* MnSe in P6₃/mmc: LDA (remark: not the ground state) net magnetization 1.46 μ_B/atom
* Co₃Au₃Sn₂ in Pm, +2% uniaxial deformation along [010], cell otherwise fixed: PBEsol net magnetization 0.00 μ_B/atom
* Ba₂Mg₄CoPt in Amm2, ordered Amm2 structure with 44% unlike-atom pairs: SOGGA11 net magnetization 0.07 μ_B/atom
* TiTaCr2N4 in Pmm2, at 4.5 GPa: PBEsol net magnetization 0.44 μ_B/atom